Calculated properties

With PBEsol+D3, we obtain for MgLa2SiO6 [R-3, no. 148] an energy of formation of -3.42 eV per atom. Calculations on CaYPd4Si2P2 [P4mm, no. 99] (+2% [110] uniaxial strain) with DFT (PBEsol) yield a reflectance at 589 nm of 47.54 %, a refractive index at 589 nm of 2.654, an extinction coefficient at 589 nm of 2.624, a refractive index at 193 nm of 1.873 and an extinction coefficient at 193 nm of 1.787.